Computed values

PtLa2Ge3 (space group Fmmm) / r²SCAN / volume 23.3 Å3/atom
C22H32CdN12O10 (space group P-1) / r2SCAN+rVV10 / volume 8.8 Å3/atom
PdAg2F4 (space group P21/c) / r²SCAN / volume 14.3 Å3/atom
m-MgB12C2 / r²SCAN / volume 7.4 Å3/atom
RhCo2NiO6 (space group R3) / r2SCAN+U / volume 9.6 Å3/atom
PuCo2CsCl8 (space group R32) / r2SCAN+U / volume 29.7 Å3/atom
In5Au3Sc2 (space group Cmc21) / r²SCAN / volume 21.6 Å3/atom
Ag2CaSiSe4 (space group I222) / r2SCAN+rVV10 / volume 23.8 Å3/atom
GaNb4GeC2 (space group P-6m2) / r²SCAN / volume 14.4 Å3/atom
Al2Fe2Bi2O9 (space group Pbam) / r2SCAN+U / volume 12.7 Å3/atom
Y3NaTe4 (space group Cmmm) / r2SCAN+rVV10 / volume 29.4 Å3/atom
VNi2BO6 (space group Pnma) / r2SCAN+U / volume 9.1 Å3/atom